Calculated properties

| Crystal | Symmetry | Functional | Remark | Calculated band gap [eV] |
|---|---|---|---|---|
| CrPbF6 | R-3m, No. 166 | SOGGA11 | doubtful: it relaxed to a cell whose proportions differ from the given one's by over 8% | 0.0 |
| TiTeH2 | Cm, No. 8 | DFT (LDA) | - | 0.0 |